First-principles data

| Compound | Case | Functional | Remark | Result |
|---|---|---|---|---|
| freestanding (112)-oriented tetragonal Hf₀.₅Zr₀.₅O₂ (P42/nmc) thin film with a thickness of 8 cation layers | indexed on a 3.6 × 3.6 × 5.2 Å cell, Hf and Zr in alternate planes, with 5 H2O taken up on each face per 37 Å² cell | PBEsol on r2SCAN+rVV10 geometries | not checked against measurements; the film left that phase as it relaxed, and what it became depends on the search | excess energy per surface area (mean of both faces, relative to the crystal and free H2O at 0 K) -1.191 J/m²; energy relative to the bulk monoclinic (P21/c) phase and free H2O at 0 K -234.1 meV per cation |
| a free-standing (001) film of 6 cation layers cut from polar orthorhombic (Pca21) HfO2 | polar axis c, with 1 HCl taken up on each face per 26 Å² cell, faces named by its polarization as cut | PBEsol on r2SCAN+rVV10 geometries | not checked against measurements; the film left that phase as it relaxed, and what it became depends on the search | excess energy per surface area (mean of both faces, relative to the crystal and free HCl at 0 K) 0.298 J/m²; energy relative to the bulk monoclinic (P21/c) phase and free HCl at 0 K 141.3 meV per cation |
| freestanding (001)-oriented tetragonal ZrO₂ (P42/nmc) thin film with a thickness of 6 cation layers | indexed on a 3.6 × 3.6 × 5.2 Å cell, with 2 H2O taken up on each face per 26 Å² cell | one-shot HSE06 on r2SCAN+rVV10 orbitals and geometries | not checked against measurements; the film left that phase as it relaxed, and what it became depends on the search | excess energy per surface area (mean of both faces, relative to the crystal and free H2O at 0 K) -0.255 J/m²; energy relative to the bulk monoclinic (P21/c) phase and free H2O at 0 K 27.9 meV per cation |